Ba1 Zn2 (space group Imma), (110) slab, d_slab = 8.4 Å by PBEsol -> density of states within about 0.2 eV of the Fermi level 0.765 states/eV per atom
C1 Ga2 Nb3 (space group P4₁32), (001) slab, d_slab = 3.5 Å by SOGGA (remark: doubtful: it includes the strain energy of another functional's geometry) -> surface energy 2.8 J/m2
Cs2 Ni1 Rh2 S4 (space group Fmmm), (110) slab, d_slab = 5.1 Å by PBEsol -> magnetic moment 0.1 μB/atom
Cr4 Ga1 W1 (space group F4̄3m) by MVS -> density of states within about 0.4 eV of the Fermi level 0.674 states/eV per atom